DFT results

| Formula | Symmetry | System | Method | Result |
|---|---|---|---|---|
| purple plague (Al<sub>2</sub>Au) | - | substitutional magnesium on the gold site, substitution level 1/8 | MACE-MPA-0 (machine-learned potential) | substitution energy 2.8 eV |
| La6BiSe5 | C2/m | - | PET-OMAD-S (machine-learned potential) | formation energy -1.7 eV per atom |